At the DFT-HSE06 level, As incorporated on the O sublattice (As_{O}) in alpha-aluminum(III) oxide in R-3c (remark: not checked against measurements) shows a zero-phonon line (ZPL) for hole capture at q = -1 of 4.62 eV, a Franck–Condon shift for hole capture at charge -1 of 1.15 eV, an average vibrational quantum for hole capture by a center of charge -1 of 85 meV, a lower bound on the electron–phonon coupling strength (Huang–Rhys S) for hole capture at defect charge -1 of 13.6, a classical hole capture barrier from the configuration coordinate diagram (initial charge -1) of 2.60 eV and a free-to-bound emission peak (radiative hole capture, initial q = -1) of 3.46 eV.

According to LAK on r2SCAN geometries, a Ga atom (bonded to 4 O; 2.37 Å from the defect) at an O vacancy holding one H (charge -1; as H on metal; the missing O was bonded to 1 In, 1 Ga and 2 Zn; nearest metals Zn at 1.4 Å, Ga at 1.6 Å, Zn at 2.3 Å, In at 2.4 Å and Ga at 3.4 Å) in a-InGaZnO (In:Ga:Zn = 1:3:2) (remark: such values missed their lab check; a learned potential made the glass; it may ionize in a larger cell; metals trap two of the electrons, and in HSE06 such forms are almost never as stable as charge +1) has a ⁷¹Ga C_Q of -25.5 MHz.

According to ωB97M-V/SMD//B3LYP-D4 with no outer waters, the complexation reaction [NbF4(OH)(H2O)] + HF → [NbF5(H2O)2] in water (remark: not checked against measurements, and ωB97M-V/SMD's mean absolute error on binding constants is 8.1 log units) has a log Keq at 25 °C of 1.8 and a ΔrG° at 25 °C of -10.0 kJ mol⁻¹.

According to DD-PBE0 on HSE06 geometries, P on N's site in wurtzite AlN in P63mc (charge +1, spin 1/2, about C3v symmetry) has a total net spin on aluminum atoms of 0.13 electrons, a total net spin on nitrogen atoms of 0.36 electrons and a total net spin on phosphorus atoms of 0.51 electrons.

At the LAK on r2SCAN geometries level, a Zn atom (bonded to 3 O at 1.88 to 1.99 Å) in amorphous gallium-zinc oxide (1:1 Ga:Zn) (undefected host, quenched structure no. 2) (remark: such values missed their lab check; a learned potential made the glass) shows a ⁶⁷Zn quadrupole coupling C_Q (eQV_zz/h) of 44.6 MHz.

According to r2SCAN+rVV10, lanthanum-doped Al0.67Sc0.33N, hexagonal BN-like polymorph with planarity enforced, 2.08% cation-site doping (no applied stress, one SQS realization with cell contents Al31Sc16LaN48) has a mean Bader net atomic charge on aluminum of 2.51 e, a mean Bader net atomic charge on scandium of 1.88 e, a mean Bader net atomic charge on lanthanum of 1.74 e and a mean Bader net atomic charge on nitrogen of -2.28 e.

At the r2SCAN+rVV10 on rev-vdW-DF2 geometries level, an ordered monolayer of the carboxylic acid C9H18O2 (R-COOH → RCOO* + H*, R = octyl, H* on a surface anion) on bare (001) surface of the monoclinic polymorph of HfO2 (Γ = 3.79 molecules nm⁻², 1/cell) (remark: not checked against measurements; includes a rearrangement of the surface) shows a monolayer formation energy per molecule from the uncoated substrate and the vapor (negative values favorable) of -3.28 eV.

According to r2SCAN-D4//PBE0-D3(BJ), the gas-phase reaction BF → B + F (remark: not checked against measurements) has a bond dissociation enthalpy (BDE) at 298 K of 748.9 kJ mol⁻¹.

According to DFT-r2SCAN, interstitial O in Zr4Al3 in P6/mmm has an Ω_rel (supercell size: 189 sites) of 10.7 Å^3 and a minimum interatomic distance between the defect atom and Zr of 2.04 Å.

At the RPBE//r2SCAN+rVV10 level, the reaction PH* → P* + H* (decomposition of an adsorbed fragment; the group's H moves to a surface Ge atom that is two bonds from its site) bridging the two atoms of one dimer (Ge and Ge) on otherwise clean Si(001)-2×1, with its top layer of Ge (2.36 nm² cell) (remark: r2SCAN+rVV10 missed its lab check on barriers) shows an activation energy barrier (Ea) of 1.40 eV and a backward reaction barrier of 1.00 eV.

At the r2SCAN+rVV10 level, single Ga atom on suspended single-layer 1T-ZrS2 with one V_S in the top face (relaxed adsorption geometry, approach from above) (remark: this method missed its lab check) shows an out-of-plane position relative to the sheet center plane of 2.54 Å.

According to transition-state theory on HSE06-D3(BJ)//r2SCAN+rVV10, the reaction Si-H* + Si(nPr)(OMe)3 → Si-OMe* + SiH(nPr)(OMe)2 (Si(nPr)(OMe)3 = trimethoxy(propyl)silane) on Si(100)-(2×1), with one H on each dimer atom (1.18 nm² cell, gas at 10 Pa) (remark: r2SCAN+rVV10 missed its lab check on sticking probabilities) has a base-10 logarithm of the per-site net rate in s⁻¹ at 150 °C, assuming no competing reactions of -13.0, a base-10 logarithm of the per-site net rate in s⁻¹ at 250 °C, assuming no competing reactions of -11.3, a base-10 logarithm of the per-site net rate in s⁻¹ at 350 °C, assuming no competing reactions of -10.2 and a base-10 logarithm of the per-site net rate in s⁻¹ at 450 °C, assuming no competing reactions of -9.3.

According to ωB97X-D3(BJ), the reactant complex of the gas-phase reaction Al(CH3CH(CH3)O)(CH3)2 + Si(NH2)4 → Al(CH3CH(CH3)O)(CH3)(NH2) + Si(CH3)(NH2)3 (singlet; second reactant: a molecular model of an amino group; surface modeled: silicon nitride) has an Al–C distance (bond broken in the reaction) of 1.97 Å, a Mayer bond order for the aluminum–carbon bond that undergoes cleavage in the reaction of 1.05, a Si–N distance (bond broken in the reaction) of 1.80 Å, a Mayer bond order for the silicon–nitrogen bond that undergoes cleavage in the reaction of 0.92, a r(Al–N) for the bond made in the reaction of 2.05 Å and an Al-N Mayer bond order (bond formed by the reaction) of 0.55.

According to rev-vdW-DF2, the bond scission of adsorbed CH3CHC(O)CCHC that gives CH2CHC(O)CCHC* and H* on molybdenum (110) (remark: not checked against measurements) has a reaction energy with each species adsorbed separately of -0.57 eV.

According to PBEsol (partly with r2SCAN force constants) + T-matrix and Boltzmann transport, Mn incorporated on the In sublattice (Mn_{In}) in indium monophosphide (charge state -1, 5 unpaired electrons, free-carrier scattering neglected, defect concentration 1 × 10²⁰ cm⁻³) (remark: the same calculation in r2SCAN missed its lab check on dopants that give free carriers; the defect's scattering is probably a little low; leaves out scattering by the defect's spin or reorientation; the change in the bonds probably reaches beyond the atoms calculated) has an avg. phonon-defect relaxation rate 1/τ_def (f = 0.5 THz) of 0.039 ns⁻¹, an avg. phonon-defect relaxation rate 1/τ_def (f = 1 THz) of 0.94 ns⁻¹, an avg. phonon-defect relaxation rate 1/τ_def (f = 1.5 THz) of 9.1 ns⁻¹, an avg. phonon-defect relaxation rate 1/τ_def (f = 2 THz) of 43 ns⁻¹ and an avg. phonon-defect relaxation rate 1/τ_def (f = 3 THz) of 28 ns⁻¹.

According to DFT-r2SCAN, calcium-doped HfO2 in the polar Pca2_1 phase, Ca on 3.12% of cation sites with compensating V_O on 1.56% of O sites ((111)-oriented film at +3% biaxial strain, single Hf31CaO63 special quasirandom structure) (remark: not checked against measurements) has an a of 5.328 Å, a unit-cell parameter b of 5.098 Å and a unit-cell dimension along the c axis of 5.122 Å.